First-principles data

Ba$_{3}$ZrSn$_{2}$O$_{9}$ in No. 123 by PW91 => calculated electronic band gap 1.62 eV